Crystal; Space group; Method; Computed electronic band gap [eV]
TiV9O25; P21/m; r2SCAN+U; 1.10
MgBe2S3; Cc; r2SCAN meta-GGA; 3.61
RbSiF5; Cm; HSE06 hybrid DFT; 7.76
RbIn8As7Te2; P-4m2; HSE06 hybrid DFT; 0.49